Simulation summary

Q: What does r2SCAN give for an O atom (neighbours Ga at 2.07 Å (which has 5 O), In at 2.16 Å (6 O), In at 2.16 Å (6 O), In at 2.19 Å (4 O); 2.85 Å from the defect) at an O vacancy (charge +1; the missing O was bonded to 1 In and 2 Zn; nearest metals Zn at 1.7 Å, In at 1.9 Å, Zn at 2.3 Å, In at 3.3 Å and Zn at 3.3 Å) in amorphous InGaZnO4 (cooled at 270 K/ps) (remark: a learned potential made the glass; it may ionize in a larger cell; this form is never the stable one in HSE06)?
A: The net s spin on the atom (in its PAW sphere) is 0.007 electrons and the net p spin on the atom (in its PAW sphere) is 0.043 electrons.